DFT results

When monoclinic YBa2S3 (C2/m) is calculated with r²SCAN+rVV10, the heat of formation is -2.37 eV/atom. When La3BiO4Br4 (Pmm2) is calculated with r²SCAN+rVV10 shifted to the HSE06 gap, the n∞ is 2.15, the optical permittivity ε_opt is 4.62, the refractive index at 589 nm is 2.21, the birefringence Δn at long wavelengths is 0.071, the Δn at 589 nm is 0.075 and the Vd is 27. When tetragonal PdCuAgBr6 (P42nm) is calculated with r²SCAN+rVV10, the shortest Cu–Br bond length is 2.49 Å, the shortest Pd–Br bond length is 2.50 Å and the shortest Ag–Br bond length is 2.68 Å. When Ni5InAl4 (P4/mmm) is calculated with r²SCAN, the average atomic basin volume of nickel from Bader analysis is 16.9 Å³, the average atomic basin volume of indium from Bader analysis is 16.2 Å³ and the average atomic basin volume of aluminum from Bader analysis is 5.9 Å³. We ran r²SCAN on orthorhombic Fe5CaSi3 (Cmcm) and found that its number of electrons in occupied 3d states per Fe atom is 6.8, its mean energy of the filled iron 3d states measured from the Fermi level is -2.80 eV, its number of electrons in occupied 3p states per Si atom is 3.3 and its mean energy of the filled silicon 3p states measured from the Fermi level is -3.64 eV. When monoclinic Pd3NiTi2HfAs4 (Pm) is calculated with r²SCAN, the Hf 5d projected DOS at the Fermi level (states/eV per Hf atom) is 0.16, the Ti 3d projected DOS at the Fermi level (states/eV per Ti atom) is 0.31, the Ni 3d projected DOS at the Fermi level (states/eV per Ni atom) is 0.13, the Pd 4d projected DOS at the Fermi level (states/eV per Pd atom) is 0.070, the As 4s projected DOS at the Fermi level (states/eV per As atom) is 0.003 and the As 4p projected DOS at the Fermi level (states/eV per As atom) is 0.067. We ran r²SCAN+U shifted to the HSE06 gap on orthorhombic WMnO3F2 (Cmcm) and found that its absorption threshold for vertical transitions at α = 1 μm⁻¹ is 3.80 eV, its computed onset energy in excess of the band gap Eg is 0.10 eV, its absorption threshold for vertical transitions at α = 10 μm⁻¹ is 4.71 eV, its direct optical absorption coefficient α at λ = 589 nm is 0.00 per μm and its ideal solar conversion efficiency of a 0.5 micron thick PV cell without phonon-assisted absorption is 0.3 %. We ran r²SCAN on hexagonal GaTi5 (P-62m) and found that its real part of the relative permittivity at 633 nm is -3.1 and its imaginary permittivity ε″ at 633 nm is 24. When the 155Gd Mössbauer parameters of monoclinic Co2Gd3Ge4 (C2/m) is calculated with r²SCAN, the average Mössbauer isomer shift (IS) referenced to a source in a matrix of SmPd3 is 0.50 mm/s. When tetragonal Pa2BaRb2O7 (I4/mmm) is calculated with r²SCAN, the me* in the ab plane is 10 m_e. We ran r²SCAN on Cu2(OH)3Cl (C2/m) and found that its conduction-band effective mass is 2.50 m_e. When AuIn2PuO8 (C2/m) is calculated with HSE06, the computed bandgap is 2.04 eV. When La5In3O (I4/mcm) is calculated with r²SCAN, the shear modulus is 26.4 GPa, the modulus of elasticity in tension is 66.5 GPa, the transverse contraction ratio is 0.26, the crystal density is 6.31 g cm⁻³, the bulk modulus B is 46.4 GPa and the universal anisotropy index A^U is 0.65. We ran r²SCAN+U on monoclinic VNbO4 (C2/m) and found that its electron mass 6° off the c-axis is 4.5 m_e, its electron effective mass along [010] is 7.4 m_e and its electron eff. mass (6° off the (100) normal) is 12 m_e. When orthorhombic RbMgPO4·6H2O (Pmn21) is calculated with r²SCAN+rVV10, the abs(CQ) for Mg is 3.80 MHz, the highest NQR transition frequency for Mg is 1.12 MHz, the Vzz at the P nucleus is -0.77 ×10²¹ V/m² and the EFG asymmetry parameter η at the P site is 0.85. We ran r²SCAN on CaMg10Ag2 (Fmmm) (remark: metallic, and in good metals electrons carry most of the heat) and found that its B/G ratio is 2.03, its vl is 5.04 km s⁻¹, its transverse sound velocity is 2.75 km s⁻¹, its average sound velocity is 3.07 km s⁻¹, its characteristic Debye temperature Θ is 323 K and its theoretical minimum κL is 0.73 W/(m K). We ran r²SCAN on monoclinic Ni2AsP (P21/c) and found that its real part of the relative permittivity at 633 nm is -0.19 and its imaginary permittivity ε″ at 633 nm is 22. We ran r²SCAN+rVV10 on triclinic C14H8CuF4O5 (P-1) and found that its electron density-of-states effective mass is 21 m_e, its effective density of states in the conduction band at room temperature is 2.4e+21 cm⁻³, its CB1–CB2 separation within the CBM spin channel is 2.01 eV, its mh* is 48 m_e, its density of states effective mass of holes is 13 m_e and its effective valence band density of states (300 K) is 1.2e+21 cm⁻³. We ran r²SCAN+U+rVV10 on monoclinic MnBaNaCl6 (C2) and found that its energy above the hull (EAH) is 69 meV atom⁻¹ and its crystal density is 2.84 g cm⁻³. We ran r²SCAN+rVV10 on orthorhombic Ba2RbCl5 (Immm) and found that its energy above the hull (EAH) is 93 meV atom⁻¹, its cohesive energy (E_coh) is 4.23 eV/atom and its crystal density is 3.29 g cm⁻³. We ran r²SCAN on orthorhombic GaPd2Dy (Pnma) and found that its 11 component of the elastic stiffness tensor in Voigt notation is 137 GPa, its 12 component of the elastic stiffness tensor in Voigt notation is 117 GPa, its 13 component of the elastic stiffness tensor in Voigt notation is 96.6 GPa, its 22 component of the elastic stiffness tensor in Voigt notation is 199 GPa, its 23 component of the elastic stiffness tensor in Voigt notation is 88.4 GPa and its 33 component of the elastic stiffness tensor in Voigt notation is 158 GPa. When triclinic C14H8Br6 (P-1) is calculated with r²SCAN+rVV10, the electron density-of-states effective mass is 3.1 m_e, the effective density of states in the conduction band at room temperature is 1.4e+20 cm⁻³, the CB1–CB2 separation is 0.15 eV, the mh* is 7.3 m_e, the density of states effective mass of holes is 6.3 m_e and the effective valence band density of states (300 K) is 4e+20 cm⁻³. When CoRhSi (Cmcm) is calculated with r²SCAN, the density of states at the Fermi level is 0.55 per eV per atom. We ran r²SCAN+U on SrCa7Mn6Ti2O23 (P1) and found that its free-carrier plasma frequency is 1.64 eV, its Fermi velocity vF (rms) is 3.95 ×10⁵ m/s, its electrical resistivity times electron MFP is 78.4 ×10⁻¹⁶ Ω m², its smallest intraband plasma frequency is 1.35 eV, its largest intraband plasma frequency is 1.97 eV and its ρλ product along the best axis is 54.9 ×10⁻¹⁶ Ω m². We ran r²SCAN+rVV10 on rhombohedral La7Br12Cl (R-3) and found that its number of electrons in occupied 3p states per Cl atom is 4.8 and its normalized first moment of the occupied Cl 3p projected density of states about the VBM is -7.85 eV. When Cs3PmV2O8 (P-3m1) is calculated with r²SCAN, the heat of formation is -2.77 eV/atom. When YNi2Al (P63/mmc) is calculated with r²SCAN, the 11 component of the elastic stiffness tensor in Voigt notation is 198 GPa, the 12 component of the elastic stiffness tensor in Voigt notation is 85.5 GPa, the 13 component of the elastic stiffness tensor in Voigt notation is 55.4 GPa, the 33 component of the elastic stiffness tensor in Voigt notation is 127 GPa and the 44 component of the elastic stiffness tensor in Voigt notation is 36.9 GPa. When rhombohedral U3Tl2RbS8 (R3m) is calculated with r²SCAN+rVV10, the shortest U–S bond length is 2.64 Å, the shortest Tl–S bond length is 2.94 Å and the shortest Rb–S bond length is 3.13 Å. When orthorhombic MoNpBi2O8 (Cmmm) is calculated with r²SCAN, the hole effective mass along c is 2.0 m_e, the hole effective mass along the b axis is 2.2 m_e and the hole effective mass along the a axis is 3.6 m_e. We ran r²SCAN+SOC on monoclinic NbO2 (P21/c) and found that its spin splitting ΔEVB is 0.00 meV, its spin-splitting coefficient αVB is 0.00 eV Å, its SOC-induced conduction-band spin splitting is 0.00 meV and its spin-splitting strength α in the conduction band is 0.00 eV Å. We ran r²SCAN on monoclinic TiHfSc2As4 (P2/m) and found that its number of electrons in occupied 3d states per Sc atom is 1.9, its mean energy of the filled scandium 3d states measured from the Fermi level is -3.08 eV, its number of electrons in occupied 5d states per Hf atom is 3.0, its number of electrons in occupied 3d states per Ti atom is 2.8, its mean energy of the filled titanium 3d states measured from the Fermi level is -2.32 eV and its number of electrons in occupied 4s states per As atom is 1.6. When Pd5Te2 (C2/c) is calculated with r²SCAN, the resistivity–mean free path product along the worst axis is 24.3 ×10⁻¹⁶ Ω m².